Simulation summary

Task: estimate the DFT-HSE06 result for monoclinic Ba-Ca-Ag compound Ba2Ca3Ag2 [#12].
Answer: density of electronic states g(E) within roughly 0.2 eV on either side of the Fermi level 0.726 states/eV per atom

Q: What does DFT-r2SCAN give for the (1 1 1) face of cubic manganese rhodium boride Mn2Rh6B [#225] (d_slab = 13.4 Å)?
A: The density of electronic states g(E) within roughly 0.2 eV on either side of the Fermi level is 0.828 states/eV per atom, the electron spin polarization in an energy window around EF is 21.64 % and the maximum local spin moment is 4.384 Bohr magnetons.

Task: estimate the DFT-PBEsol result for the (1 0 0) face of tetragonal Zr-Ti-Pd compound ZrTiPd [#107] (d_slab = 7.9 Å).
Answer: density of electronic states g(E) within roughly 0.2 eV on either side of the Fermi level 1.087 states/eV per atom

Q: What does DFT (LDA) give for the (0 1 0) face of monoclinic Rh-Cu-Al compound Rh2CuAl8 [#12] (d_slab = 6.8 Å)?
A: The density of electronic states g(E) within roughly 0.2 eV on either side of the Fermi level is 0.514 states/eV per atom.

Task: estimate the MS-PBEl result for the (110) surface of MgPtAgGa [F-43m] (8.9 Å film).
Answer: density of electronic states g(E) within roughly 0.2 eV on either side of the Fermi level 0.361 states/eV per atom

Task: estimate the DFT-HSE06 result for Ta3Ge2 [P4/mbm].
Answer: density of electronic states g(E) within roughly 0.2 eV on either side of the Fermi level 0.426 states/eV per atom

Q: What does DFT (LDA) give for a (100) film of TiPt8 (about 8 Å thick)?
A: The density of electronic states g(E) within roughly 0.2 eV on either side of the Fermi level is 1.237 states/eV per atom.

Task: estimate the r2SCAN+SOC result for the (1 0 0) face of monoclinic Pt-Pd compound Pt3Pd7 [#12] (d_slab = 13.7 Å).
Answer: density of electronic states g(E) within roughly 0.2 eV on either side of the Fermi level 1.664 states/eV per atom